{"compound": "KCN", "space_group": "Imm2, orthorhombic", "method": "r²SCAN", "crystallographic density Dx [g/cm3]": 1.59, "decomposition energy (negative if stable) [meV atom⁻¹]": 123, "E_coh [eV per atom]": 4.79, "measured": "KCN (Fm-3m): density 1520 kg/m³, or 1.52 g/cm³ (289 K)"}
{"compound": "LaSi2", "space_group": "P6/mmm, hexagonal", "method": "r²SCAN", "crystallographic density Dx [g/cm3]": 4.98, "decomposition energy (negative if stable) [meV atom⁻¹]": 33, "E_coh [eV per atom]": 5.09, "N(EF) [per eV per atom]": 0.69, "measured": "LaSi2 (tetragonal, ThSi2 type, I41/amd): density 5 g/cm³"}
{"compound": "Cs5Au7As4", "space_group": "P-3m1", "method": "r²SCAN", "crystallographic density Dx [g/cm3]": 6.91, "decomposition energy (negative if stable) [meV atom⁻¹]": -14, "E_coh [eV per atom]": 2.96}
{"compound": "orthorhombic perovskite LaYO3", "method": "PBE", "crystallographic density Dx [g/cm3]": 5.91, "decomposition energy (negative if stable) [meV atom⁻¹]": 35, "E_coh [eV per atom]": 7.02}
{"compound": "Rb4N5S2(N3)", "space_group": "Pmm2, orthorhombic", "method": "r2SCAN+rVV10", "crystallographic density Dx [g/cm3]": 2.71, "decomposition energy (negative if stable) [meV atom⁻¹]": 198, "E_coh [eV per atom]": 3.77}
{"compound": "KAuO2", "space_group": "C2/c", "method": "r²SCAN", "crystallographic density Dx [g/cm3]": 5.57, "decomposition energy (negative if stable) [meV atom⁻¹]": 15, "E_coh [eV per atom]": 3.36, "measured": "KAuO2 (Pmmm): density 7.06 g/cm³ (X-ray powder diffraction)"}
{"compound": "TiCrAs", "space_group": "Pnma, orthorhombic", "method": "r²SCAN", "crystallographic density Dx [g/cm3]": 6.47, "decomposition energy (negative if stable) [meV atom⁻¹]": 48, "E_coh [eV per atom]": 4.34, "N(EF) [per eV per atom]": 0.24}
{"compound": "LuHfRh2", "space_group": "Fm-3m, cubic", "method": "PBE", "crystallographic density Dx [g/cm3]": 12.74, "decomposition energy (negative if stable) [meV atom⁻¹]": 38, "E_coh [eV per atom]": 6.37, "N(EF) [per eV per atom]": 0.82}
{"compound": "Cu3MoO6", "space_group": "P-1", "method": "r²SCAN", "crystallographic density Dx [g/cm3]": 5.45, "decomposition energy (negative if stable) [meV atom⁻¹]": 56, "E_coh [eV per atom]": 4.67}
{"compound": "FeRuBr6", "space_group": "P312, trigonal", "method": "r2SCAN+U", "crystallographic density Dx [g/cm3]": 4.53}
{"compound": "LaPd5Al2", "space_group": "I4/mmm", "method": "PBE", "crystallographic density Dx [g/cm3]": 8.91, "decomposition energy (negative if stable) [meV atom⁻¹]": -12, "E_coh [eV per atom]": 4.59, "N(EF) [per eV per atom]": 0.31}
{"compound": "K2MnCl5", "space_group": "P4/mmm, tetragonal", "method": "r2SCAN+U", "crystallographic density Dx [g/cm3]": 2.22, "decomposition energy (negative if stable) [meV atom⁻¹]": 19}
{"compound": "Sc3Co4Al", "space_group": "I4/mmm, tetragonal", "method": "r²SCAN", "crystallographic density Dx [g/cm3]": 5.73, "E_coh [eV per atom]": 4.65, "N(EF) [per eV per atom]": 0.294}
{"compound": "Li2AlBS4", "space_group": "I-4, tetragonal", "method": "r²SCAN", "crystallographic density Dx [g/cm3]": 2.15, "decomposition energy (negative if stable) [meV atom⁻¹]": 25}
{"compound": "K3Au3BiSb", "space_group": "R3m, rhombohedral", "method": "r²SCAN", "crystallographic density Dx [g/cm3]": 6.96, "decomposition energy (negative if stable) [meV atom⁻¹]": 0, "E_coh [eV per atom]": 2.70}
{"compound": "MgNbF7", "space_group": "Imma, orthorhombic", "method": "r²SCAN", "crystallographic density Dx [g/cm3]": 2.87, "E_coh [eV per atom]": 5.08}
{"compound": "ZrGeSi", "space_group": "Fdd2", "system": "no spin", "method": "r²SCAN", "crystallographic density Dx [g/cm3]": 6.13, "E_coh [eV per atom]": 5.26, "N(EF) [per eV per atom]": 0.321}
{"compound": "BaZnNpN3", "space_group": "P21/m, monoclinic", "method": "r²SCAN", "crystallographic density Dx [g/cm3]": 8.16, "E_coh [eV per atom]": 4.73}
{"compound": "K2CuFeF6", "space_group": "I4/mmm, tetragonal", "method": "r²SCAN", "crystallographic density Dx [g/cm3]": 3.79, "decomposition energy (negative if stable) [meV atom⁻¹]": 47, "E_coh [eV per atom]": 4.12, "N(EF) [per eV per atom]": 0.89}
{"compound": "Tl3InTe3", "space_group": "P-1, triclinic", "method": "r2SCAN+rVV10", "crystallographic density Dx [g/cm3]": 7.65, "E_coh [eV per atom]": 2.84}
{"compound": "La2MnGaO6", "space_group": "P21/c, monoclinic", "method": "r2SCAN+U+rVV10", "crystallographic density Dx [g/cm3]": 6.96, "decomposition energy (negative if stable) [meV atom⁻¹]": 5}
{"compound": "Rh2VGa", "space_group": "Fm-3m, cubic", "method": "r²SCAN", "crystallographic density Dx [g/cm3]": 9.88, "decomposition energy (negative if stable) [meV atom⁻¹]": 38, "E_coh [eV per atom]": 5.18, "N(EF) [per eV per atom]": 0.80}
{"compound": "blossite (Cu2V2O7)", "method": "r²SCAN", "crystallographic density Dx [g/cm3]": 4.03, "decomposition energy (negative if stable) [meV atom⁻¹]": 8, "E_coh [eV per atom]": 5.25, "measured": "density 3.969 g/cm³ (α, single crystal, measured density)"}
{"compound": "CaFe4As2", "space_group": "P42/mnm", "method": "r²SCAN", "crystallographic density Dx [g/cm3]": 6.28, "decomposition energy (negative if stable) [meV atom⁻¹]": 85, "E_coh [eV per atom]": 4.12, "N(EF) [per eV per atom]": 0.37}
{"compound": "Ti3IrN", "space_group": "Pm-3m, cubic", "method": "r²SCAN", "crystallographic density Dx [g/cm3]": 8.64, "decomposition energy (negative if stable) [meV atom⁻¹]": 48, "E_coh [eV per atom]": 6.41, "N(EF) [per eV per atom]": 0.59}
{"compound": "TiVO2", "space_group": "R-3m, rhombohedral", "system": "without spin polarization", "method": "PBE", "crystallographic density Dx [g/cm3]": 5.74, "E_coh [eV per atom]": 6.08, "N(EF) [per eV per atom]": 1.11}
{"compound": "NaGdS2", "space_group": "R-3m, rhombohedral", "method": "HSE06", "crystallographic density Dx [g/cm3]": 4.34}
{"compound": "ilmenite-type MnGeO3", "space_group": "R-3, rhombohedral", "method": "r2SCAN+rVV10", "crystallographic density Dx [g/cm3]": 5.65, "decomposition energy (negative if stable) [meV atom⁻¹]": -11, "E_coh [eV per atom]": 5.17, "measured": "MnGeO3 (orthopyroxene (enstatite type), Pbca): density 4.777 g/cm³ (X-ray lattice constants)"}
{"compound": "TbPd3Au4", "space_group": "P4222, tetragonal", "method": "r²SCAN", "crystallographic density Dx [g/cm3]": 15.13, "N(EF) [per eV per atom]": 0.291}
{"compound": "MgMnInS4", "space_group": "Imma", "method": "r²SCAN", "crystallographic density Dx [g/cm3]": 3.64, "decomposition energy (negative if stable) [meV atom⁻¹]": 52, "E_coh [eV per atom]": 3.78, "N(EF) [per eV per atom]": 0.17}
{"compound": "MnGaCrO5", "space_group": "Cc, monoclinic", "method": "r2SCAN+U", "crystallographic density Dx [g/cm3]": 5.42}
{"compound": "KCoO2", "space_group": "P41212, tetragonal", "method": "r2SCAN+U", "crystallographic density Dx [g/cm3]": 3.53, "decomposition energy (negative if stable) [meV atom⁻¹]": 25, "measured": "KCoO2 (tetragonal, P4/nmm): density 3.65 g/cm³ (powder, directly measured, not X-ray density)"}